NaAsF4 in #65 / PBE / conduction-band effective mass 1.11 m₀
CsPbBrCl2 in #123, +2.25% [001] uniaxial strain, lateral dimensions fixed / r²SCAN / conduction-band effective mass 0.24 m₀
double perovskite Ba2YNbO6 / PBEsol (remark: doubtful) / conduction-band effective mass 0.65 m₀
CsTlI2 in P-3m1 / SCAN / conduction-band effective mass 0.41 m₀
Cs2AgAlF6 in Fm-3m / PBEsol / conduction-band effective mass 0.52 m₀
Sc5InN6 in #164 / r²SCAN / conduction-band effective mass 0.39 m₀
ordered AlSe0.5S0.5, free-standing 2D crystal, +3% in-plane biaxial strain / PBEsol / conduction-band effective mass 0.43 m₀
BiSb3S6 in #8 / PBE+D3 / conduction-band effective mass 0.20 m₀
Ba2ZrPbO6 in #123, uniaxial strain ∥ [001]: -1% / r²SCAN / conduction-band effective mass 0.23 m₀
ordered In0.5Ga0.5Se0.5Te0.5, free-standing 2D crystal, -1.2% in-plane biaxial strain / AM05 / conduction-band effective mass 0.16 m₀
ordered Mg0.5Zn0.5HfO3 in #146 / PBE / conduction-band effective mass 0.43 m₀
BeZnS2 in #156 / PBE+D3(BJ) / conduction-band effective mass 0.64 m₀
Sr3AsSb in #221, pressure: 1.5 GPa / revTPSS / conduction-band effective mass 0.06 m₀
rhombohedral LaAlO3 in #167, +2.25% [11-20] uniaxial strain, lateral dimensions fixed / PBE / conduction-band effective mass 0.75 m₀
SnSi5Ge6 in #8 / vdW-DF-cx (remark: doubtful: the gap is so narrow that the bands may be inverted) / conduction-band effective mass 0.10 m₀
Ca2ZrSnO6 in Amm2 / LAK / conduction-band effective mass 0.43 m₀
alpha-Rh2O3, (0001)-plane biaxial strain: -0.8% / r²SCAN / conduction-band effective mass 3.12 m₀
ScCa2BiO6 in #123 / PBEsol (remark: doubtful: the gap is so narrow that the bands may be inverted) / conduction-band effective mass 0.26 m₀
Mg2ScNbO6 in #123 / r²SCAN / conduction-band effective mass 0.34 m₀
ordered AlP0.4As0.6 in #160, (0001)-plane biaxial strain: -1% / PBE / conduction-band effective mass 0.33 m₀
SiS2-type BeI2 / PBE+D3 / conduction-band effective mass 0.94 m₀
Sc2Sb2SeTe5 in Pm / PBE (remark: doubtful) / conduction-band effective mass 1.43 m₀
Na6S5O in #143 / r²SCAN / conduction-band effective mass 0.41 m₀
YAlO3 in R3m, on the lattice of ScAlO3 / PBEsol / conduction-band effective mass 0.91 m₀